Calculated properties

trigonal Ag3 Co2 Cu1 in P3m1, #156
functional: HSE06 hybrid DFT
mean density of states in a window of roughly ±0.2 eV centred on E$_F$: 0.377 states/eV per atom
DOS spin polarization near E$_F$: -38.75 %
maximum local spin moment: 2.174 Bohr magnetons

Co1 Fe5 Ni4, (110)-oriented slab, about 8 Å thick ({310} on the underlying tetragonal axes), with Pt for the outermost Fe
functional: HSE06 hybrid DFT
remark: doubtful: the cells may be in different spin or electronic states, so their differences needn't come from the stated change
work function: 4.57 eV

Ca5MnP4 in Cm, (010) surface, 8.1 Å film
functional: r²SCAN+rVV10
remark: not the ground state
net spin moment: 0.40 μ_B/atom

rhombohedral Hf1 O3 Pb1 in R$\bar{3}$c, #167
functional: HSE06+BSE
median energy of optical transitions: 6.186 eV

monoclinic F1 La1 O3 Se1(001) surface in P2$_1$/m, #11, 6.7 Å film
functional: r²SCAN+D3(BJ)-ATM
ionization energy: 6.11 eV

monoclinic As2 Be1(001) surface in P2$_1$/c, #14, 11.0 Å film
functional: DFT (PBEsol)
ionization energy: 5.16 eV

tetragonal Cu2 Sn1 in P4/nmm, #129
functional: SG4
remark: doubtful
mean density of states in a window of roughly ±0.4 eV centred on E$_F$: 0.320 states/eV per atom

tetragonal Ru3 Sc1 Ti2 in P4/mmm, #123
functional: PET-MAD-S 1.6 (machine-learned potential)
atomic volume: 15.1 Å³ per atom